First-principles data

compound; system; functional; remark; result
O interstitial defect near the Al2SiO5–GaN(0001) interface; 1.3 Å into the amorphous Al2SiO5 from interface 2, the N face, (000-1), of GaN against Al2SiO5, bonded to 2 Al + 1 Si at charge +2, bonded to 3 Al at charge -2; HSE06; "one site in one model; the glass itself may hold the carrier; the defect moves or rebonds away from this site; this method missed its lab check"; "+1/0 trap level above the GaN valence band edge 0.17 eV; depth of the (+1/0) level below the GaN conduction band minimum 3.04 eV; Fermi level above the amorphous Al2SiO5 VBM at which charge states +1 and 0 have equal formation energy 1.10 eV; conduction band minimum of amorphous Al2SiO5 minus the (+1/0) charge transition level 4.62 eV"
O vacancy with added H near the HfO2/GaN(0001) interface; 0.8 Å into the amorphous HfO2 from interface 1, the Ga face, (0001), of GaN against HfO2; r2SCAN; "one site in one model; a metastable level in HSE06; the passivant doesn't stay bonded at the defect; includes a wider rearrangement of the stack; the same calculation in HSE06 missed its lab check"; +3/+2 trap level above the GaN valence band edge 1.40 eV
N vacancy with added H near the Al2O3/GaN(0001) interface; 6.2 Å into the GaN from interface 2, the N face, (000-1), of GaN against Al2O3; HSE06; "one site in one model; the passivant doesn't stay bonded at the defect; this method missed its lab check"; +2/0 trap level above the GaN valence band edge 2.20 eV
Ga vacancy near the SiO2/GaN(1-100) interface; 4.3 Å into the GaN from interface 2, at a site bonded to 4 N; TASK; "one site in one model; the defect moves or rebonds away from this site; not converged with the cell's size; the same calculation in HSE06 missed its lab check"; +3/0 trap level above the GaN valence band edge 0.44 eV
V_N near the interface of coherently strained Al0.5Ga0.5N on GaN(0001); 1.5 Å into the Al0.5Ga0.5N from interface 2, the N face, (000-1), of GaN against Al0.5Ga0.5N, at a site bonded to 2 Al + 2 Ga; HSE06; "one site in one model; this method missed its lab check"; "+3/+1 trap level above the GaN valence band edge 0.44 eV; depth of the (+3/+1) level below the GaN conduction band minimum 2.78 eV; +3/+1 trap level above the Al0.5Ga0.5N valence band edge 0.81 eV; depth of the (+3/+1) level below the Al0.5Ga0.5N conduction band minimum 3.34 eV; +1/0 trap level above the GaN valence band edge 3.19 eV; depth of the (+1/0) level below the GaN conduction band minimum 0.02 eV"
N vacancy near the Si3N4/polar-GaN interfaces; 1.4 Å into the amorphous Si3N4 from interface 2, the N face, (000-1), of GaN against Si3N4; HSE06; "one site in one model; a metastable level; this method missed its lab check"; 0/-1 trap level above the GaN valence band edge 2.20 eV